DFT results

A C atom (bonded to 3 H and O) of intact adsorbed MeOH on chlorinated monoclinic HfO2 (-111), terminal Cl density 2.3 nm⁻², bridging Cl density 6.9 nm⁻² (adsorption density 0.76 nm⁻²) was studied in PBEsol ΔSCF on r2SCAN+rVV10 geometries (remark: its lab check passed, but had no case like this), where its BE(C 1s) relative to E_vac of the surface prior to adsorption (single-line experimental calibration) equals 292.20 eV.
A C atom (in C11H24N3Zr; bonded to 3 H and N; one of 6 alike) of reacted ZrCp(NMe2)3 (turned into C11H24N3Zr (with H from the slab, on O)) on amorphous Al2O3 with a surface OH density of 7.2 nm⁻² (adsorption density 0.45 nm⁻²) was studied in HSE06 ΔSCF on r2SCAN+rVV10 geometries (remark: its lab check passed, but had no case like this; one small patch, and a learned potential made the glass; the surface is metastable, as it has a lower form; other products may be lower), where its BE(C 1s) relative to E_vac of the surface prior to adsorption (single-line experimental calibration) equals 290.87 eV.